First-principles data

* Pca2_1 Hf0.5Zr0.5O2(111) ferroelectric capacitor with Pt(111) electrodes under short-circuit boundary conditions, 6 cation planes thick, ordered alloy, fcc Pt strained to fit the film, abrupt single-domain model, polarization counted from cubic fluorite, with Y in place of all the outermost cations and 1/2 O removed for each outermost cation at its top interface, polarized toward the top interface: LDA on r2SCAN+rVV10 geometries (remark: not checked against measurements; an electrode reconstructed) E⊥ in the film (normal to the film plane, negative if opposing P) 2.1 MV/cm
* a Si dangling bond (backed by two C and one N) with added NH2 near the interface of nitrided SiO2 on 4H-SiC(11-20), 0.7 Å into the 4H-SiC from interface 2: r²SCAN (remark: one site in one model; shallow levels aren't counted; a lower structure may be missing; its depth differs with its charge) thermodynamically stable charge state over the entire 4H-SiC band gap 0.00 e
* Ru (ruthenium metal) (P63/mmc), Mo-N pair (Mo on Ru's site and interstitial N), 96-atom host supercell: PBEsol on rescaled r2SCAN geometries (remark: not checked against measurements) binding energy (most stable structure identified, positive for attraction and negative for repulsion) 0.416 eV
* amorphous indium-gallium oxide (1:2 In:Ga), O atom (bonded to 2 In and 2 Ga; 3.52 Å from the defect) at an O vacancy with one H 2.7 Å away (charge -1; as H on metal; the missing O was bonded to 1 In and 2 Ga; the metals nearest to the vacant site are Ga at 0.8 Å, In at 2.3 Å, Ga at 2.8 Å, Ga at 3.2 Å and Ga at 3.5 Å): HSE06 on r2SCAN geometries (remark: such values missed their lab check; a learned potential made the glass; metals trap two of the electrons, and in HSE06 such forms are almost never as stable as charge +1) ¹⁷O quadrupole coupling constant (C_Q) 3.35 MHz